First-principles data

* MnBi2Se2Te2 in R-3m, sheet, 1 layer: PBE electron affinity 4.54 eV